Mn2Pt5Ge (Cmmm) / r²SCAN / V/N: 15.0 A^3/atom
rhombohedral Sc<sub>3</sub>B<sub>4</sub> (R-3m) / r2SCAN+rVV10 / magnetization M: 0.00 μ_B/atom
monoclinic BeP<sub>2</sub> (C2/c) / derived from a search for surface states (r2SCAN) (remark: may differ on a face or cut of like energy) / surface band gap as a percentage of the bulk gap at the semi-local level: 97 %
triclinic Be<sub>15</sub>NiO<sub>16</sub> (P1) / HSE / theoretical band gap: 4.51 eV
orthorhombic Dy<sub>3</sub>CoO<sub>6</sub> (Cmc2<sub>1</sub>) / r²SCAN / shear modulus: 61 GPa / Young's modulus (Y): 160 GPa
monoclinic Ba<sub>5</sub>Pd<sub>2</sub>(111) slab (C2/c) / r²SCAN / γ<sub>surf</sub>: 0.40 J m⁻²
monoclinic Ca<sub>8</sub>Mn<sub>3</sub>N<sub>8</sub>(201) slab (C2/m) / r²SCAN / work function: 1.84 eV
HoInS2 (R-3m) / HSE (remark: 4f levels left out) / theoretical band gap: 1.45 eV
monoclinic Ag<sub>2</sub>Ga<sub>2</sub>TeS<sub>3</sub> (C2) / r2SCAN, harmonic / min. optical phonon freq. at Γ (DFT-r2SCAN, neg. if imag.): 24 cm^-1 / highest Γ-point phonon frequency without LO-TO splitting (r2SCAN): 343 cm^-1 / r2SCAN minimum phonon frequency ω<sub>min</sub> over cell-doubling modes (< 0 if imaginary): 23 cm^-1 / frequency of the leading phonon instability in r²SCAN (negative, 0 if no mode is unstable): 0 cm^-1 / maximum phonon wavenumber at the r2SCAN level: 371 cm^-1 / mean vibrational frequency from the r²SCAN functional: 170 cm^-1
hexagonal WCo<sub>7</sub> (P-6m2) / r²SCAN / shear modulus: 98 GPa / Young's modulus (Y): 257 GPa
alumotantite (AlTaO<sub>4</sub>), (010) face / band alignment in G0W0 (on r2SCAN's bands) (remark: about 1.0 eV more on a face of like energy) / ionization energy (G0W0): 8.31 eV / depth of the G0W0 conduction band minimum below the vacuum level at the most stable surface: 2.77 eV
CrVO4-type InPO<sub>4</sub> (Cmcm), neutral oxygen vacancy, under oxygen-rich conditions / HSE / formation enthalpy: 4.15 eV
tetragonal PbSe<sub>2</sub>(301) slab (I4/mcm) / r2SCAN+rVV10 / work function: 5.08 eV
orthorhombic ZnSiN<sub>2</sub>(010) slab (Pmc2<sub>1</sub>) / the study of adsorption in HSE06+D4 (starting from r2SCAN's structures) / adsorption energy E<sub>ads</sub> of CO calculated using HSE06 with the D4 dispersion correction: -0.60 eV
Y4Ga2O9 (P21/c) / r²SCAN / E<sub>f</sub>: -3.28 eV atom⁻¹
triclinic Ag<sub>18</sub>PdN<sub>6</sub>Se<sub>5</sub>O<sub>18</sub>(40-1) slab (P1) / r²SCAN (remark: may be polar) / γ<sub>surf</sub>: 0.61 J m⁻²